Computed values

Calculations on KGdHfO4 in P-421m with r²SCAN yield a surface energy of the most stable facet and termination of 0.30 J m-2.